Crystal & Space group & Case & Functional & Remark & Result \\
\hline
hexagonal HfAl & P$\bar{6}$m2 & under uniaxial strain of +2% in the [1$\bar{1}$00] direction & DFT (PBEsol) & - & volume 19.2 Å³/atom \\
hexagonal InBN$_2$ & P$\bar{6}$m2 & - & PET-MAD-S 1.6 (machine-learned potential) & doubtful: it includes the strain energy of another functional's geometry & formation energy 1.13 eV per atom \\